Within DFT-r2SCAN, a self-supporting film (orientation (001), thickness 0.4 nm) of Pt2Si (diplatinum silicide) (#139) (3 atomic layers thick, Si-terminated top and bottom, current in the [010] direction at 300 K, site-projected within atomic spheres) is found to have a share of the ballistic conductance (layer 1 from the top, Si) of 18.0 % and a share of the ballistic conductance (layer 2 from the top, Pt) of 64.1 %.
Within DFT-r2SCAN, a self-supporting film (orientation (110), thickness 0.62 nm) of CoSi (cobalt monosilicide) (#198) (12 atomic planes, Si termination top and bottom (cut 0.58 Å above the next Co/Si plane), top face with an ordered O layer of 3.7 nm⁻², 300 K, I ∥ [001], sphere-projected) (remark: magnetic here, unlike the bulk, perhaps spuriously; functionals differ widely on its moments) is found to have a share of the ballistic conductance (layer 12 from the top, Si) of 4.3 %.
Within DFT-r2SCAN, a self-supporting film (orientation (100), thickness 0.64 nm) of W2N (ditungsten nitride) (#141) (3 atomic layers thick, [010] transport at 300 K, states projected onto atom-centered spheres) is found to have a share of the ballistic conductance (layer 1 from the top, W/N) of 40.0 % and a share of the ballistic conductance (layer 2 from the top, W/N) of 20.0 %.
A self-supporting film (orientation (010), thickness 2.48 nm) of ZrSi2 (zirconium disilicide) (#63) (16-atomic-layer slab, Si-terminated on both sides, unrelaxed spacing of 2.14 Å to the subsurface Zr layer, T = 300 K, transport along [001], projected onto atomic spheres) was studied in DFT-r2SCAN, where its share of the ballistic conductance (layer 1 from the top, Si) equals 15.3 %, its share of the ballistic conductance (layer 2 from the top, Zr) equals 13.6 %, its share of the ballistic conductance (layer 3 from the top, Si) equals 2.1 %, its share of the ballistic conductance (layer 4 from the top, Si) equals 1.6 %, its share of the ballistic conductance (layer 5 from the top, Zr) equals 6.9 % and its share of the ballistic conductance (layer 6 from the top, Si) equals 2.4 %.